| Formula | Case | Method | Remark | In 3d5/2 core ionization energy (relative to the vacuum level of the surface with no adsorbate, calibrated using one experimental peak) [eV] |
|---|---|---|---|---|
| bare InP(110) | surface In atom (bonded to 3 P, and to F of the adsorbate; 0.3 Å below the adsorbate-free surface's top heavy atom) beside the adsorbed product of the step WF6 → WF5* + F*, coverage 0.68 per nm² | r2SCAN ΔSCF on r2SCAN+rVV10 geometries | its lab check passed, but had no case like this; its calibration, in a metal, may not carry over; the product may have lower forms | 449.15 |
| bare bixbyite In2O3(111) | surface In atom (bonded to 5 O, and to S of the adsorbate; 1.2 Å below the adsorbate-free surface's top heavy atom) beside intact adsorbed EtSH, coverage 0.56 per nm² | r2SCAN ΔSCF on r2SCAN+rVV10 geometries | its lab check passed, but had no case like this; its calibration, in a metal, may not carry over; at best metastable, as a reacted form is lower | 449.60 |
| hydroxylated α-Al2O3(0001), with 15.3 bridging OH per nm² | In atom (bonded to 3 N, and to O of the surface) of intact adsorbed In(NMe2)3, coverage 0.73 per nm² | PBEsol ΔSCF on r2SCAN+rVV10 geometries | its lab check passed, but had no case like this; its calibration, in a metal, may not carry over | 449.02 |
| pristine In0.5Ga0.5As (110) facet | surface In atom (bonded to 3 As, and to Cl of the adsorbate; 0.5 Å below the adsorbate-free surface's top heavy atom) beside intact adsorbed MoO2Cl2, θ = 0.69 nm⁻² | HSE06 ΔSCF on r2SCAN+rVV10 geometries | its lab check passed, but had no case like this; the alloy is an ordered stand-in; its calibration, in a metal, may not carry over | 449.20 |